Q: What does DFT-r2SCAN give for Zr_i in amorphous WSi₂ (geometry-optimized from the largest cavities, site average) (remark: a learned potential made the glass)?
A: The Bader charge of Zr (at the easiest hop's saddle) is 1.46 e, the Bader volume of Zr (at the easiest hop's saddle) is 14.3 Å³, the magnetic moment of Zr (at the easiest hop's saddle) is 0 μB and the distance from Zr to its nearest atom (at the easiest hop's saddle) is 2.58 Å.

Q: What does DFT-r2SCAN give for the Sc_Zr–Vac_O center in monoclinic zirconium dioxide (space group P2₁/c, no. 14) (charge -1, on the O site with 4 Zr at 2.15 to 2.27 Å, atom: Zr with 6 O at 2.07 to 2.23 Å, 2.2 Å from the defect) (remark: the vacancy's electrons may be shared out unevenly)?
A: The Bader charge of Zr (ground state) is 2.08 e and the change in the Bader charge of Zr (from the perfect crystal) is -0.58 e.

Q: What does DFT-r2SCAN give for vacancy-mediated migration of Zr in hafnium diboride (space group P6/mmm, no. 191) (substitutional on the Hf site, paired with V_Hf)?
A: The Bader charge of Zr (at the transition state) is 1.68 e, the magnetic moment of Zr (at the transition state) is 0 μB, the relaxation volume (at the transition state) is 4.7 Å³, the shortest Zr-B distance (at the transition state) is 2.50 Å and the shortest Zr-Hf distance (at the transition state) is 3.10 Å.

Q: What does r²SCAN on r²SCAN+rVV10 geometries give for a Zr atom (bonded to 4 Cl, and to 2 Ge of the surface) of intact adsorbed ZrCl4 on bare Si0.5Ge0.5(100), with buckled dimers (p(2×2)) (coverage 0.82 per nm²) (remark: one random arrangement of the alloy)?
A: The Bader charge of Zr (ground state) is 2.20 e.

Q: What does DFT-r2SCAN give for Zr on Ta's site in Ta4N3 (space group I4/mmm) (vacancy-ordered rock-salt structure, the lowest of the inequivalent sites)?
A: The Bader charge of Zr is 1.76 e, the magnetic moment of Zr is 0 μB, the relaxation volume is 2.9 Å³ and the shortest Zr-N distance is 2.24 Å.

Task: estimate the DFT-r2SCAN result for the Zr_Si defect in dinickel silicide (space group Pnma, no. 62).
Answer: Bader charge of Zr 1.54 e, magnetic moment of Zr 0 μB, relaxation volume 10.9 Å³, shortest Zr-Ni distance 2.45 Å and shortest Zr-Si distance 3.02 Å

Task: estimate the DFT-r2SCAN result for vacancy-mediated migration of Zr in trimolybdenum silicide (space group Pm3̄n, no. 223) (substitutional on the Mo site, paired with V_Mo).
Answer: Bader charge of Zr (at the transition state) 1.22 e, magnetic moment of Zr (at the transition state) 0 μB, relaxation volume (at the transition state) 3.3 Å³, shortest Zr-Mo distance (at the transition state) 2.49 Å and shortest Zr-Si distance (at the transition state) 2.73 Å

Task: estimate the r²SCAN on r²SCAN+rVV10 geometries result for a Zr atom (bonded to 4 Cl, and to 3 Co of the surface) of intact adsorbed ZrCl4 on adsorbate-free Co (0001) facet (at a coverage of 1.19/nm²).
Answer: Bader charge of Zr (ground state) 1.92 e, Bader charge of Zr (with the core hole, counting its charge) 1.56 e, local spin moment of Zr (ground state) -0.36 μB, local spin moment of Zr (with the core hole) -1.05 μB and adsorbate's gain of Bader electrons with the core hole (which overstates the charge transfer) 1.23

Q: What does r²SCAN on r²SCAN+rVV10 geometries give for a Zr atom (in C8H26N4Zr; bonded to 4 N, and to 2 O of the surface) of reacted Zr(NMe2)4 (turned into C8H26N4Zr (with H2 from the slab, on O)) on HfO₂(001) (monoclinic, hydroxylated, bridging OH at 7.6 nm⁻²) (at a coverage of 0.95/nm²) (remark: other products may be lower)?
A: The Bader charge of Zr (ground state) is 2.48 e, the Bader charge of Zr (with the core hole, counting its charge) is 2.42 e and the adsorbate's gain of Bader electrons with the core hole (which overstates the charge transfer) is 0.29.

Task: estimate the DFT-r2SCAN result for the Zr_Al–Vac_N center in w-aluminum nitride (charge -2, atom: Zr with 4 N at 2.16 to 2.89 Å and 3 Al at 2.70 to 2.78 Å, part of the defect) (remark: the vacancy's electrons may be shared out unevenly).
Answer: Bader charge of Zr (ground state) 1.19 e

Task: estimate the DFT-r2SCAN result for the Ge_Y–Zr_Y center in cubic yttria (space group Ia3̄, no. 206) (charge 0, on the Y site with 6 O at 2.28 Å and the Y site with 6 O at 2.25 to 2.33 Å, atom: Zr with 6 O at 2.00 to 2.30 Å, part of the defect).
Answer: Bader charge of Zr (ground state) 2.61 e

Q: What does DFT-r2SCAN give for the Zr_Al defect in ruthenium aluminide (space group Pm3̄m, no. 221)?
A: The Bader charge of Zr is 1.59 e, the magnetic moment of Zr is 0 μB, the relaxation volume is 8.7 Å³, the shortest Zr-Ru distance is 2.66 Å and the shortest Zr-Al distance is 3.00 Å.

Q: What does r²SCAN on r²SCAN+rVV10 geometries give for a Zr atom (in C6H18N3Zr; bonded to 3 N, and to 2 O of the surface) of the adsorbed product of the step O-Zr(NEtMe)3* + NH3 → O-Zr(NH2)(NEtMe)2* + HNEtMe (earlier: Zr(NEtMe)4 binds at O-H and loses NEtMe as HNEtMe) on (101) face of alpha-cristobalite SiO₂ carrying 4.9 hydroxyls per square nanometre as single silanols (at a coverage of 0.61/nm²) (remark: the product may have lower forms)?
A: The Bader charge of Zr (ground state) is 2.46 e, the Bader charge of Zr (with the core hole, counting its charge) is 2.41 e and the adsorbate's gain of Bader electrons with the core hole (which overstates the charge transfer) is 0.22.